Computed values

crystal, case, functional, minimum H(molecule)–W(surface) distance [Å], height of the precursor Mo atom above the topmost heavy atom of the undisturbed layer [Å], q_Bader of the adsorbed molecule [e]
bare (110) face of tungsten, "Mo(C6H6)2 adsorbed on a full inhibitor layer of aniline (bound by aniline → C6H6N* + ½ H2; 2.0 per nm²), 1.48 nm² supercell", r²SCAN+rVV10, 2.48, 3.0, -0.01